We ran r2SCAN on intermetallic YMg14Nb (space group Amm2, No. 38) and found that its mean Bader atomic volume of yttrium is 21.9 Å3, its mean Bader atomic volume of magnesium is 19.4 Å3 and its mean Bader atomic volume of niobium is 72.8 Å3.
We ran r2SCAN on ε-titanium hydride and found that its mean Bader atomic volume of titanium is 9.7 Å3 and its mean Bader atomic volume of hydrogen is 5.8 Å3.
When intermetallic MnPd6In5 (space group Cmmm, No. 65) is calculated with r2SCAN, the mean Bader atomic volume of manganese is 12.1 Å3, the mean Bader atomic volume of palladium is 18.6 Å3 and the mean Bader atomic volume of indium is 16.2 Å3.
When titanium monosulfide (space group I41md, No. 109) is calculated with r2SCAN, the mean Bader atomic volume of titanium is 10.6 Å3 and the mean Bader atomic volume of sulfur is 19.0 Å3.
When the rubidium potassium lanthanum fluoride RbK2LaF6 (space group R3, No. 146) is calculated with r2SCAN, the mean Bader atomic volume of rubidium is 27.0 Å3, the mean Bader atomic volume of potassium is 20.2 Å3, the mean Bader atomic volume of lanthanum is 19.9 Å3 and the mean Bader atomic volume of fluorine is 19.3 Å3.
When the cadmium nickel chloride CdNiCl5 (space group C2/c, No. 15) is calculated with r2SCAN+U, the mean Bader atomic volume of cadmium is 17.1 Å3, the mean Bader atomic volume of nickel is 9.6 Å3 and the mean Bader atomic volume of chlorine is 27.9 Å3.
When the silver bismuth telluride Ag2BiTe3 (space group Cmcm, No. 63) is calculated with r2SCAN+rVV10, the mean Bader atomic volume of silver is 20.8 Å3, the mean Bader atomic volume of bismuth is 25.6 Å3 and the mean Bader atomic volume of tellurium is 32.7 Å3.
When intermetallic Ti5Co4Au (space group P4/mmm, No. 123) is calculated with r2SCAN, the mean Bader atomic volume of titanium is 10.2 Å3, the mean Bader atomic volume of cobalt is 16.8 Å3 and the mean Bader atomic volume of gold is 22.6 Å3.
When indium niobate (space group Cmmm, No. 65) is calculated with r2SCAN, the mean Bader atomic volume of indium is 11.3 Å3, the mean Bader atomic volume of niobium is 9.1 Å3 and the mean Bader atomic volume of oxygen is 13.4 Å3.
We ran r2SCAN+rVV10 on indium(II) chloride (space group Pnna, No. 52) and found that its mean Bader atomic volume of indium is 23.2 Å3 and its mean Bader atomic volume of chlorine is 33.3 Å3.
When the thallium yttrium gallium iodide TlYGa2I6 (space group R3, No. 146) is calculated with r2SCAN+rVV10, the mean Bader atomic volume of thallium is 33.7 Å3, the mean Bader atomic volume of yttrium is 16.1 Å3, the mean Bader atomic volume of gallium is 24.0 Å3 and the mean Bader atomic volume of iodine is 51.0 Å3.
We ran r2SCAN+rVV10 on La6Co2Pt (space group P-31m) and found that its mean Bader atomic volume of lanthanum is 34.5 Å3, its mean Bader atomic volume of cobalt is 24.3 Å3 and its mean Bader atomic volume of platinum is 34.1 Å3.
We ran r2SCAN+rVV10 on the cesium copper manganese telluride CsCu2Mn3Te6 (space group C2/m, No. 12) and found that its mean Bader atomic volume of cesium is 37.2 Å3, its mean Bader atomic volume of copper is 14.7 Å3, its mean Bader atomic volume of manganese is 12.9 Å3 and its mean Bader atomic volume of tellurium is 36.1 Å3.
We ran r2SCAN on YAl11 (space group I41/amd) and found that its mean Bader atomic volume of yttrium is 17.9 Å3 and its mean Bader atomic volume of aluminum is 17.7 Å3.
When intermetallic LaYIn2 (space group P4/mmm, No. 123) is calculated with r2SCAN, the mean Bader atomic volume of lanthanum is 25.3 Å3, the mean Bader atomic volume of yttrium is 19.8 Å3 and the mean Bader atomic volume of indium is 35.2 Å3.
We ran r2SCAN on Pd7Pt3Cu2 (space group P2/m) and found that its mean Bader atomic volume of palladium is 14.7 Å3, its mean Bader atomic volume of platinum is 17.0 Å3 and its mean Bader atomic volume of copper is 11.3 Å3.